Simulation summary

Formula & System & Functional & Remark & Result \\
\hline
Co(CO)$_{4}$ adsorbed on the Si-terminated CoSi$_{2}$(111) surface & - & RPBE//rev-vdW-DF2 & the same calculation in rev-vdW-DF2 missed its lab check & surface binding energy of the adsorbate, E$_{b}$ (negative if bound) -0.58 eV; formation energy relative to Co(s), CH$_{4}$(g), H$_{2}$O(g) and H$_{2}$(g) 8.10 eV \\
nitrogen incorporated in place of oxygen in a low-density amorphous InGaZnO$_{4}$ network (mass density 5.53 g/cm³) & at an O site originally bonded to Ga at 1.90 Å, In at 2.25 Å, In at 2.25 Å, In at 2.32 Å, Fermi level at the conduction band minimum, against ½N2 and ½O2 & HISS & a learned potential made the glass; not checked against measurements, and a related check on crystals missed; a single hole may be bound too weakly; one site in one model & energy required to form the defect in charge state 0 5.05 eV \\